| Crystal | Symmetry | System | Method | Calculated direct gap E$_g$,dir [eV] | observed |
|---|---|---|---|---|---|
| LuAgO$_2$ | #194 | +2.25% shear strain between [0001] and [1-100] | DD-RSH-CAM | 4.955 | - |
| SrAl$_2$TiO$_6$ | #155 | - | DFT-LDA | 1.913 | - |
| cesium hexachlorotantalate (CsTaCl$_6$) | #12 | - | DD-RSH-CAM | 6.049 | - |
| Kr | P63/mmc | at 1.5 GPa | rVV10 | 6.921 | Kr (solid, Fm-3m) at ambient pressure: band gap 11.7 eV (20 K, optical absorption) |